Computed values

compound & symmetry & case & method & density of states within about 0.2 eV of the Fermi level [states/eV per atom] & energy relative to the unstrained cell [meV/atom] & shear stress [GPa] \\
\hline
Rh4Cu2In2BC & I4/mmm & +2.25% shear strain between [110] and [001] & PBEsol & 0.325 & 0.576 & 0.658 \\